Calculations on aqueous-phase scission of the silicon–germanium bond in Si(GeH$_{3}$)(OH)F-GeH$_{3}$ (a molecular model for SiGe) by the HF$_{2}$⁻ ion (3 added explicit waters, c(etchant) = 1 mol/L, along the associative path) with ωB97M-V/SMD//B3LYP-D4 (remark: this method missed its lab check; the vibrations don't confirm a saddle) yield a Gibbs free energy of TS2 (Si–Ge bond cleavage) relative to the separated reactants at 25 °C of 35.1 kJ mol⁻¹.

Calculations on Zr–N bond breaking by HF$_{2}$⁻(aq) in the ZrF$_{3}$-NHZr(OH)$_{3}$ cluster model of an oxidized Zr nitride surface (3 added explicit waters, c(etchant) = 1 mol/L, via initial addition of the new group to the metal) with ωB97M-V/C-PCM//B3LYP-D4 (remark: this method missed its lab check; includes the metal's uptake of water; the metal may hold too few waters; forms with a further bridge, which can be much lower, were left out) yield a G$_{rel}$(TS2) at 25 °C (Zr–F bond making, isolated reactants = 0) of -240.6 kJ mol⁻¹ and a relative Gibbs energy of TS3 (Zr-N scission, 25 °C, separated reactants = 0) of -238.4 kJ mol⁻¹.